Computed values

Calculations on AgV2O6 in P-1, no. 2 with HSE yield a V/N of 14.0 Å^3/atom.

With r²SCAN, we obtain for CuCd2GaSe4 in Pmn21, no. 31 a V/N of 25.1 Å^3/atom.

With r²SCAN+rVV10, we obtain for Rh3Bi2S2 in C2/m, no. 12 a V/N of 19.6 Å^3/atom.

With r²SCAN, we obtain for Sr3Mn2O6 in I4/mmm, no. 139 a V/N of 13.3 Å^3/atom.